Compound  Symmetry  Case  Method  Remark  Result
beta-Ga<sub>2</sub>O<sub>3</sub>  -  N substitutional on O next to a Mg substitutional on Ga, charge 0, on the O site with 3 Ga at 1.84 to 1.94 Å and the Ga site with 6 O at 1.94 to 2.07 Å, atom: Mg with 5 O at 2.00 to 2.13 Å and 1 N at 2.12 Å, part of the defect  r2SCAN meta-GGA  -  net Bader charge on Mg in the ground state 1.68 e
interstitial Mg in amorphous SrTiO<sub>3</sub>  -  charge state +2, averaged over cells  r2SCAN meta-GGA  a learned potential made the glass  Bader charge of Mg at the start of migration 1.73 e; total magnetisation at the starting point of the migration path 0.0 μ_B; d<sub>NN</sub>(Mg) in the initial state of migration 1.93 Å; E<sub>strain</sub>(IS) of the amorphous host, migration 2.74 eV
wurtzite GaN  -  S substitutional on N next to a Mg substitutional on Ga, charge 0, atom: Mg with 3 N at 1.99 Å and 1 S at 2.36 Å, part of the defect  r2SCAN meta-GGA  -  net Bader charge on Mg in the ground state 1.61 e
HfB<sub>2</sub>  P6/mmm  vacancy-assisted Mg migration, substitutional on the Hf site, paired with V_Hf  r2SCAN meta-GGA  -  Q<sub>B</sub>(Mg, TS) from Bader charge analysis 1.65 e; transition-state magnesium magnetic moment 0 μ_B; relaxation volume at the saddle point 2.0 Å³; d<sub>min</sub>(Mg-B) at the TS 2.34 Å; d<sub>min</sub>(Mg-Hf) at the TS 2.64 Å